Computed values

HfZrTi6Mn4 (I4/mmm) by HSE06 -> Debye temperature derived from elastic moduli 410.9 K
MgCd3Hg2Te6 (P1) by DD-RSH-CAM -> computed width of the largest electronic gap close to E_F 1.181 eV, computed HOMO-LUMO energy gap ΔE_HL 1.181 eV
NbPd (P4/mmm), (110) surface plane, 7.9 Å thick film by PBEsol -> electron work function 4.34 eV
HfTiTe4 (P-3m1), neutral Te vacancy (site 1 of 4), 36-atom cell, from the pure elements by SevenNet-0 (machine-learned potential) (remark: doubtful: it includes the strain energy of another functional's geometry) -> E_f 1.46 eV